DFT results

r2SCAN+rVV10 run on reconstructed fluorinated rutile TiO2(110) surface with terminal and bridging F, after adsorption of 7.0 HF/nm², in-plane supercell area: 1.15 nm2 (remark: a rebuilt layer, which a real surface needn't reach; sensitive to the slab's thickness) finished: mean net atomic charge (Bader) of added F with 1 Ti neighbours = -0.62 e, mean F-Ti bond distance for added F coordinated to 1 Ti = 1.773 Å
r2SCAN+rVV10 run on a rearranged form of fluorinated β-Ga2O3(010), with terminal F and bridging F, after adsorbing 2.9 HF per nm², 1.37 nm² cell (remark: a rebuilt layer, which a real surface needn't reach) finished: mean net atomic charge (Bader) of added F with 1 Ga neighbours = -0.74 e, mean F-Ga bond distance for added F coordinated to 1 Ga = 1.761 Å
r2SCAN+rVV10 run on initially bare α-Al2O3(0001), after replacing 7.3 O per nm² by 2 F each, 1.37 nm² cell (remark: a rebuilt layer, which a real surface needn't reach) finished: mean net atomic charge (Bader) of added F with 2 Al neighbours = -0.89 e, mean F-Al bond distance for added F coordinated to 2 Al = 1.810 Å
r2SCAN+rVV10 run on initially bare Ge(100), with buckled dimers (p(2×2)), after adsorbing 1.6 HF per nm², 1.28 nm² cell finished: mean net atomic charge (Bader) of added F with 1 Ge neighbours = -0.72 e, mean F-Ge bond distance for added F coordinated to 1 Ge = 1.756 Å
r2SCAN+rVV10 run on hydroxylated bixbyite In2O3(111), with 3.4 bridging OH per nm², after replacing 1.1 OH per nm² by F, 1.78 nm² cell finished: mean net atomic charge (Bader) of added F with 2 In neighbours = -0.79 e, mean F-In bond distance for added F coordinated to 2 In = 2.252 Å
r2SCAN+rVV10 run on clean (10-10) surface of AlN following HBr adsorption to a coverage of 6.5 molecules/nm², in-plane supercell area: 0.93 nm2 finished: mean net atomic charge (Bader) of added H with 1 N neighbours = 0.41 e, mean H-N bond distance for added H coordinated to 1 N = 1.029 Å
r2SCAN+rVV10 run on Cl/Cu(100) with 7.9 Cl atoms nm⁻² adsorbed on the originally clean surface, in-plane supercell area: 1.01 nm2 finished: mean net atomic charge (Bader) of added Cl with 4 Cu neighbours = -0.54 e, mean Cl-Cu bond distance for added Cl coordinated to 4 Cu = 2.424 Å
r2SCAN+rVV10 run on initially bare Si0.5Ge0.5(100), with buckled dimers (p(2×2)), after adsorbing 4.9 HCl per nm², in-plane supercell area: 1.23 nm2 (remark: a rebuilt layer, which a real surface needn't reach; one random arrangement of the alloy) finished: mean net atomic charge (Bader) of added Cl with 1 Si neighbours = -0.77 e, mean Cl-Si bond distance for added Cl coordinated to 1 Si = 2.058 Å
r2SCAN+rVV10 run on rearranged NH2/NH-terminated amorphous Si3N4 after adsorption of 5.2 HCl/nm², in-plane supercell area: 1.16 nm2 (remark: a rebuilt layer, which a real surface needn't reach; one patch of a glass that a learned potential made) finished: mean net atomic charge (Bader) of added H with 1 N neighbours = 0.45 e, mean H-N bond distance for added H coordinated to 1 N = 1.032 Å
r2SCAN+rVV10 run on initially bare TiN(111), ending in Ti, after replacing 6.5 N per nm² by 3 Cl each, in-plane supercell area: 0.93 nm2 (remark: a rebuilt layer, which a real surface needn't reach; r2SCAN+rVV10's magnetism here may be an artefact; the slab may be too thin) finished: mean net atomic charge (Bader) of added Cl with 3 Ti neighbours = -0.73 e, mean Cl-Ti bond distance for added Cl coordinated to 3 Ti = 2.471 Å
r2SCAN+rVV10 run on Si(100)-(2×1), with one H on each dimer atom, after replacing 3.4 H per nm² by Cl, 1.18 nm² cell finished: mean net atomic charge (Bader) of added Cl with 1 Si neighbours = -0.77 e, mean Cl-Si bond distance for added Cl coordinated to 1 Si = 2.070 Å
r2SCAN+rVV10 run on hydroxylated low-quartz SiO2(0001) with 9.7 × 10^14 cm⁻² geminal silanols, after adsorbing 1.4 × 10^14 cm⁻² HCl, in-plane supercell area: 1.44 nm2 finished: mean net atomic charge (Bader) of added Cl with 1 H neighbours = -0.44 e, mean Cl-H bond distance for added Cl coordinated to 1 H = 1.333 Å
r2SCAN+rVV10 run on initially bare rutile-phase SnO2(110) with O replaced by Cl (2 Cl per O) at an areal density of 1.6 O nm⁻², in-plane supercell area: 1.29 nm2 (remark: sensitive to the slab's thickness) finished: mean net atomic charge (Bader) of added Cl with 2 Sn neighbours = -0.55 e, mean Cl-Sn bond distance for added Cl coordinated to 2 Sn = 2.487 Å
r2SCAN+rVV10 run on initially adsorbate-free monoclinic HfO2(001) (restructured, HF uptake of 8.5 molecules nm⁻²), in-plane supercell area: 1.05 nm2 (remark: a rebuilt layer, which a real surface needn't reach) finished: mean net atomic charge (Bader) of added H with 1 O neighbours = 0.63 e, mean H-O bond distance for added H coordinated to 1 O = 0.969 Å
r2SCAN+rVV10 run on clean (10-10) surface of GaN following HF adsorption to a coverage of 9.1 molecules/nm², in-plane supercell area: 0.99 nm2 (remark: a rebuilt layer, which a real surface needn't reach) finished: mean net atomic charge (Bader) of added F with 1 Ga neighbours = -0.77 e, mean F-Ga bond distance for added F coordinated to 1 Ga = 1.812 Å
r2SCAN+rVV10 run on m-ZrO2(-111), initially bare, θ(HF) = 0.8 nm⁻², in-plane supercell area: 1.33 nm2 finished: mean net atomic charge (Bader) of added H with 1 O neighbours = 0.58 e, mean H-O bond distance for added H coordinated to 1 O = 0.963 Å
r2SCAN+rVV10 run on S/Mo(100) with 7.6 S atoms nm⁻² adsorbed on the originally clean surface, in-plane supercell area: 0.79 nm2 (remark: r2SCAN+rVV10's magnetism here may be an artefact) finished: mean net atomic charge (Bader) of added S with 5 Mo neighbours = -0.95 e, mean S-Mo bond distance for added S coordinated to 5 Mo = 2.516 Å
r2SCAN+rVV10 run on H/Ni(111) with 9.6 H atoms nm⁻² adsorbed on the originally clean surface, in-plane supercell area: 0.62 nm2 (remark: its electronic state is in doubt) finished: mean Bader charge (added H bonded to 3 Ni, in an hcp hollow) = -0.26 e, mean H-Ni bond length (added H bonded to 3 Ni, in an hcp hollow) = 1.691 Å
r2SCAN+rVV10 run on initially bare (100) surface of MgO after replacing 8.5 O per nm² with 2 F each, in-plane supercell area: 1.41 nm2 (remark: a rebuilt layer, which a real surface needn't reach) finished: mean net atomic charge (Bader) of added F with 4 Mg neighbours = -0.93 e, mean F-Mg bond distance for added F coordinated to 4 Mg = 2.076 Å
r2SCAN+rVV10 run on initially bare wurtzite-structure ZnO(10-10) in which each of 3.0 O per nm² has been replaced by 2 F, in-plane supercell area: 1.34 nm2 finished: mean net atomic charge (Bader) of added F with 3 Zn neighbours = -0.78 e, mean F-Zn bond distance for added F coordinated to 3 Zn = 2.034 Å
r2SCAN+rVV10 run on S/Al(110) with 2.2 S atoms nm⁻² adsorbed on the originally clean surface, in-plane supercell area: 0.90 nm2 finished: mean net atomic charge (Bader) of added S with 3 Al neighbours = -1.60 e, mean S-Al bond distance for added S coordinated to 3 Al = 2.375 Å
r2SCAN+rVV10 run on Cl/Ru(0001) with 1.3 Cl atoms nm⁻² adsorbed on the originally clean surface, in-plane supercell area: 0.76 nm2 finished: mean Bader atomic charge q_B of added fcc-site Cl bonded to 3 neighboring Ru = -0.49 e, mean bond length d_Cl–Ru of an fcc-site Cl adatom bonded to 3 Ru = 2.477 Å
r2SCAN+rVV10 run on initially bare CoSi2(111), ending in a Si-Co-Si trilayer, after adsorbing 16.4 F per nm², in-plane supercell area: 1.10 nm2 (remark: a rebuilt layer, which a real surface needn't reach; r2SCAN+rVV10's magnetism here may be an artefact) finished: mean net atomic charge (Bader) of added F with 1 Si neighbours = -0.86 e, mean F-Si bond distance for added F coordinated to 1 Si = 1.585 Å
r2SCAN+rVV10 run on rearranged form of bare C54-TiSi2(001), after adsorbing 7.7 Cl per nm², in-plane supercell area: 1.57 nm2 (remark: a rebuilt layer, which a real surface needn't reach) finished: mean Bader charge (added Cl bonded to 1 Si and 1 Ti) = -0.68 e, mean Cl-Ti bond length (added Cl bonded to 1 Si and 1 Ti) = 2.499 Å, mean Cl-Si bond length (added Cl bonded to 1 Si and 1 Ti) = 2.323 Å